DFT results

compound	space group	case	functional	remark	result
silicon-I	-	F_i-Sn_Si complex, total magnetic moment 1 μB for q = 0 and 0 μB for q = -1, metastable configuration at q = 0	r2SCAN	one charge is never the lowest (negative U); from an extrapolated curve; such values missed their lab check	E(q = 0, Req of q = -1) − E(q = 0, Req of q = 0) 0.06 eV; Huang–Rhys factor in charge state 0, starting from the geometry of charge state -1 2.6
alpha-aluminum oxide	R-3c, No. 167	W_i defect, N↑ − N↓ equivalent to 0 μB at q = +4 and 1 μB at q = +3	DD-r2SCAN	the same atoms are lower as another defect; a lower electronic state was found; one charge is never the lowest (negative U); the spin is unsure; it has rearranged away from the named sites; such values missed their lab check	E(q = +4, Req of q = +3) − E(q = +4, Req of q = +4) 1.33 eV; Huang–Rhys factor in charge state +4, starting from the geometry of charge state +3 32; ħΩ (charge +4, +4/+3 configuration coordinate) 33 meV; E(q = +3, Req of q = +4) − E(q = +3, Req of q = +3) 1.26 eV; Huang–Rhys factor in charge state +3, starting from the geometry of charge state +4 30; ħΩ (charge +3, +4/+3 configuration coordinate) 33 meV
4H-silicon carbide	-	H_i-Ge_Si complex, Si_k site, net magnetic moment 1 μB when the charge is 0 and 0 μB when it is -1	r2SCAN	one charge is never the lowest (negative U); the pair isn't bound at some charges; such values missed their lab check	E(q = 0, Req of q = -1) − E(q = 0, Req of q = 0) 0.55 eV; Huang–Rhys factor in charge state 0, starting from the geometry of charge state -1 8.5; ħΩ (charge 0, 0/-1 configuration coordinate) 59 meV; E(q = -1, Req of q = 0) − E(q = -1, Req of q = -1) 0.60 eV; Huang–Rhys factor in charge state -1, starting from the geometry of charge state 0 8.7; ħΩ (charge -1, 0/-1 configuration coordinate) 65 meV
monoclinic hafnia	P21/c, No. 14	Li_i-Sn_Hf complex, N↑ − N↓ equivalent to 0 μB at q = +1 and 1 μB at q = 0	DD-r2SCAN	one charge is never the lowest (negative U); from an extrapolated curve; such values missed their lab check	E(q = 0, Req of q = +1) − E(q = 0, Req of q = 0) 1.32 eV; Huang–Rhys factor in charge state 0, starting from the geometry of charge state +1 30